Mo(110)-(2×1)-O (θ = 1/2, 3-fold hollow sites), O atom (bonded to H and O; donating an H bond to O) of intact adsorbed H2O2, surface coverage 0.89 nm⁻²
functional: r²SCAN ΔSCF on r²SCAN+rVV10 geometries
remark: not checked against measurements; at best metastable, as a reacted form is lower
O 1s core-level shift relative to O bonded to H and O in gas-phase H$_{2}$O$_{2}$ (adsorbate-free surface's work function added): -3.05 eV
initial-state part of the O 1s shift (relative to O bonded to H and O in gaseous H2O2, after adding the adsorbate-free surface's work function): 2.29 eV
final-state (screening) part of the O 1s shift (relative to O bonded to H and O in gaseous H2O2, after adding the adsorbate-free surface's work function): -5.34 eV

clean Cu(111), reaction MoO2Cl2 → MoO2Cl* + Cl*, at a gas pressure of 10 Pa, in a 0.88 nm² simulation cell
functional: transition-state theory on rev-vdW-DF2//r²SCAN+rVV10
remark: this method missed its lab check on sticking probabilities
k$_{B}$ T² d ln k/dT for the reaction from the adsorbed state at 250 °C: 0.12 eV
log10 of the rate constant from the adsorbed state in s⁻¹ at 250 °C: 11.0
log10 of the backward rate constant (s⁻¹) at 250 °C: 7.9
log10 of the forward rate per site in s⁻¹ at 250 °C, ignoring the reverse reaction: 4.2

clean Si$_{0.5}$Ge$_{0.5}$(001) surface with (2×1) periodicity, reaction GeH4(g) → GeH3* + H* (dissociative adsorption) at the two atoms of one dimer (bare Si and bare Si), A = 2.46 nm² per surface cell
functional: RPBE//r²SCAN+rVV10
remark: r2SCAN+rVV10 missed its lab check on barriers; one random arrangement of the alloy
barrier height referenced to the adsorbed state: 0.39 eV
ΔE$_{TS}$ with reactants at infinite separation as reference: 0.41 eV
activation energy of the reverse reaction: 2.12 eV

reaction WO(OH)(g) → W(OH)(g) + O(g)
functional: ωB97M-V//ωB97X-D3(BJ)
remark: not checked against measurements; a ground state's spin is unsure
0 K bond dissociation energy: 7.43 eV